{"compound": "LaYO2Te", "space_group": "I4mm", "method": "PBEsol", "wavenumber of the lowest-lying optical phonon at the Brillouin zone centre (negative if imaginary) [cm⁻¹]": 73.88, "direction-averaged optical dielectric constant": 7.231, "long-wavelength refractive index n_∞ averaged over polarisation directions": 2.689, "refractive index difference n_e − n_o": -0.308}
{"compound": "ZnLuAlSe4", "space_group": "I-4", "method": "AM05", "wavenumber of the lowest-lying optical phonon at the Brillouin zone centre (negative if imaginary) [cm⁻¹]": 60.87}